crystal; space group; case; method; remark; result
Ca2Au2PSb; P3m1, No. 156; neutral phosphorus monovacancy, 24-atom supercell, referenced to the pure elements; r²SCAN+SOC; doubtful: it includes the strain energy of another functional's geometry; E_f 2.15 eV
YSc2In3N6; Pmm2, No. 25; substitutional zinc on the indium site (site 1 of 3), sublattice concentration 1/6; r²SCAN; -; substitution energy E_sub 1.34 eV